Simulation summary

[PBEsol] YAl2N3 (space group Cmc21), neutral point defect V_N (5-fold site), calculated in a cell of 36 atoms: largest shift of a host atom = 0.180 Å
[SCAN] YV6Sn6 (space group P6/mmm) (remark: doubtful: it includes the strain energy of another functional's geometry): formation energy = -0.31 eV per atom
[WC] K4IBr2Cl (space group I4/mmm) (remark: doubtful: it includes the strain energy of another functional's geometry): energy of mixing from K4Br3Cl and K4I3Cl in the Im-3m structure = 11.02 meV/atom
[PBEsol] Mg2CdZnO4 (space group P4mm) (remark: without LO-TO splitting): highest zone-center phonon = 566 cm⁻¹
[r2SCAN] ordered Ge0.1Si0.9 (space group R3m), point defect As_Si (site 4 of 9), sublattice concentration 1/27 (remark: doubtful: it includes the strain energy of another functional's geometry): substitution energy = 0.58 eV
[HSE06@PBE] zircon-type hafnium orthosilicate (110) surface, slab thickness = 9.4 Å: electron affinity = 3.04 eV
[PBE+D3(BJ)] NbMoSe4 (space group Pmmn): bulk modulus = 56 GPa
[PBE+D3(BJ)] SnMoS4 (space group Cm), 2D slab, 2 monolayers: work function = 5.91 eV
[PBE] willemite-II Si3N4 (space group I-43d), neutral Si vacancy, 28-atom cell: mean outward shift of the defect site's first shell of neighbours = 0.128 Å, largest shift of a host atom = 0.158 Å
[r2SCAN] eta2-AlCu (100) surface, slab thickness = 6.0 Å (remark: doubtful: it includes the strain energy of another functional's geometry): surface energy = 1.51 J/m²
[r2SCAN+rVV10] Li2GaAlO4 (space group C2/m), (010) surface, 5.7 Å film (remark: doubtful: it includes the strain energy of another functional's geometry): surface energy = 2.12 J/m²
[LDA] Ag2CuSn (space group Pmn21), (100) surface, 9.2 Å film: density of states within about 0.2 eV of the Fermi level = 0.267 states/eV per atom
[PBE] ZrTa3C4 (space group Pm-3m), neutral Ta vacancy, 32-atom cell: density of states within about 0.4 eV of the Fermi level = 0.256 states/eV per atom
[HSEsol] HfVO4 (space group Cmmm), (010) surface, 13.2 Å film: magnetic moment = 0.17 μB per atom
[r2SCAN] CdZnSn2O6 (space group R3): volume = 12.2 Å³ per atom
[PBE+D3(BJ)] CrMn3O8 (space group R-3m), sheet, 1 layer: density of states within about 0.2 eV of the Fermi level = 0.331 states/eV per atom, spin polarisation near the Fermi level = 100 %, largest spin moment on one atom = 2.842 μB
[revPBE] mawbyite (H2PbFe2As2O10) (remark: not the ground state): largest spin moment on one atom = 4.059 μB
[MACE-MPA-0 (machine-learned potential)] Sc3BiO4S2 (space group Amm2) (remark: doubtful: the cell and its end members may not have kept one structure): energy of mixing from Bi2O2S and Sc2O2S in the I4/mmm structure = 28.27 meV/atom
[vdW-DF-cx] Be6MnFeCo2Zn6 (space group I-42m) (remark: doubtful: it includes the strain energy of another functional's geometry): formation energy = -0.05 eV per atom
[PBEsol] AlB3N2P2 (010) surface (space group Cm), slab thickness = 6.1 Å: surface energy = 0.73 J/m²
[HSEsol] HfPtSSe3 (space group Cm): computed smallest direct gap = 1.506 eV
[PBEsol] cubic calcium fluoride, neutral point defect V_F, calculated in a cell of 24 atoms: net spin moment of the cell = 1 μB, largest spin moment on one atom = 0.092 μB
[PBE] NbV (space group Pm-3m): density = 7.541 g/cm³, mean distance to the nearest neighbour = 2.740 Å, mean distance from V to its 8 nearest neighbours = 2.740 Å, mean distance from Nb to its 8 nearest neighbours = 2.740 Å
[PBEsol] ScInN2 (space group R-3m), Ti substituting for In, under +1.6% of biaxial strain in the (0001) plane ({111} on the underlying cubic axes), 7.69% Ti: net spin moment of the cell = 1 μB, largest spin moment on one atom = 0.429 μB